compound & space group & method & electron band mass [m0] \\
\hline
MgFeCrO4 & P4122 & r²SCAN+U & 13.00 \\
SrMg$_{3}$SiN$_{4}$ & I4$_{1}$/a, #88 & r2SCAN & 0.35 \\
La$_{2}$MnRhO$_{6}$ & C2/m, #12 & r²SCAN+U & 1.50 \\
C$_{6}$H$_{8}$Ag$_{2}$N$_{4}$O$_{6}$S & P-1, #2 & r²SCAN+rVV10 & 3.70 \\